pre-reaction complex of the gas-phase insertion SiCl(CH3)3 + GeH2 → CH3GeH2SiCl(CH3)CH3, singlet state | PW6B95-D3(BJ)//ωB97X-D3(BJ) (remark: not checked against measurements) | relative enthalpy ΔH at 298 K (isolated reactants taken as zero): -45.5 kJ mol⁻¹
intermediate of the gas-phase ligand exchange Ru(Me-amd)2(CO)2 + BCl3 → Ru(Me-amd)Cl(CO)2 + BCl2N(C(CH3)(NCH3))(CH3), singlet, with both the old and the new bonds; Me-amd: N,N'-dimethylacetamidinate | ωB97M-V//ωB97X-D3(BJ) (remark: not checked against measurements) | relative enthalpy ΔH at 298 K (isolated reactants taken as zero): -140.1 kJ mol⁻¹